| formula | case | method | remark | thermodynamic charge-state transition energy (+4/+3) from the valence band top of GaN [eV] |
|---|---|---|---|---|
| an O vacancy with 2 N in place of 2 O beside it near the interface of SiO2 on the polar faces of GaN | 0.7 Å into the amorphous SiO2 from interface 1, the Ga face, (0001), of GaN against SiO2 | HISS | one site in one model; involves a charge at which two N have bonded as N2 or its anion; includes a wider rearrangement of the stack; its depth differs with its charge; the same calculation in HSE06 missed its lab check | 0.59 |